CaCuGaLa [F-43m], (110)-oriented surface, 5.1 Å film / PET-MAD-S 1.6 (machine-learned potential) / specific surface energy: 0.69 J/m²
KO6RbU2 [Fm-3m] / PBE0 / largest local magnetic moment (spin contribution): 1.068 Bohr magnetons
Rb2SSb2Se3 [P1], As atom occupying a Se lattice site (site 1 of 3), 1 in 12 / PBEsol / total magnetization of the cell: 1 Bohr magnetons / largest local magnetic moment (spin contribution): 0.263 Bohr magnetons
Au3Pd4Y [Pmma], Ag atom occupying a Pd lattice site (site 1 of 2), 1 in 16 / r2SCAN / DOS near EF (about ±0.4 eV): 0.304 states/eV per atom
fcc elemental silver, Zr on a lattice site, 1 in 27 / PBEsol (remark: doubtful) / substitutional energy: 0.30 eV
Al3B2InP6 [P1], neutral Al-site vacancy (site 2 of 3), 24-atom cell / vdW-DF2 (remark: doubtful: the cell, or its vacuum, may be too small for this result) / calculated widest DOS gap near the Fermi level EF: 0.869 eV
Sr2Cu3Al6 [P-62m], (10-10) surface, 6.7 Å film / r2SCAN / specific surface energy: 0.94 J/m²
CsYbS2 [R-3m], (11-20) surface, 7.9 Å film / SCAN+rVV10 (remark: doubtful: it includes the strain energy of another functional's geometry) / specific surface energy: 0.63 J/m²
As4O2S3Se [Cm] / rev-vdW-DF2 / electron band mass: 0.49 m0
F4HKOTe [P2_1], neutral F-site vacancy (site 3 of 4), 32-atom cell / r2SCAN0 / calculated highest occupied to lowest unoccupied eigenvalue gap: 3.385 eV / total magnetization of the cell: 1 Bohr magnetons / largest local magnetic moment (spin contribution): 0.164 Bohr magnetons
ScAgSe2 [P-3m1], Ti substituting for Sc, 1 in 9 / TASK / total magnetization of the cell: 1 Bohr magnetons / largest local magnetic moment (spin contribution): 0.982 Bohr magnetons
Al4C4Nb7Ti [P3m1], Mo atom occupying a Nb lattice site (site 3 of 7), 14.3% Mo / r2SCAN / DOS near EF (about ±0.4 eV): 0.374 states/eV per atom
Sn2O3 [C2/m], sheet, 1 layer / HSE06+D3(BJ) / E_vac − E_VBM: 5.88 eV
Fe4P2Sc [P4_2/mnm], (001)-oriented surface, 7.0 Å film / r2SCAN / calculated energy gap: 0.00 eV
nickel aluminum oxide [I4_1/amd], Rh atom occupying a Ni lattice site, 1 in 4 / r2SCAN / spin polarization P close to the Fermi level: -99.13 % / total magnetization of the cell: 9 Bohr magnetons / largest local magnetic moment (spin contribution): 1.999 Bohr magnetons
strontium metatantalate [P-31m] / LDA / calculated smallest valence-to-conduction band gap at the same k-point: 4.341 eV [measured: SrTa2O6 (orthorhombic, Pnma): band gap 4.4 eV]